Computed values

Compound  Symmetry  Case  Method  Remark  Zn–C distance for the 3 nearest C atoms among the neighbors of Zn and of its initial site [Å]  k_stretch(Zn–C) for the 3 nearest C neighbouring Zn or its starting site [eV/Å²]  Zn–Si distance for the 3 nearest Si atoms among the neighbors of Zn and of its initial site [Å]  k_stretch(Zn–Si) for the 3 nearest Si neighbouring Zn or its starting site [eV/Å²]  Zn–Si distance (4th nearest Si among the neighbors of Zn and of its original site) [Å]  Zn–Si bond-stretching force constant (4th closest Si atom among the neighbours of Zn and of its original site) [eV/Å²]
3C-SiC  F-43m  Zn on C's site, charge +4, Zn relaxed off the site, like an interstitial beside a vacancy  DFT-HSE06  from a small supercell, whose images affect the defect strongly  2.14  4.3  2.27  8.4  3.39  -0.1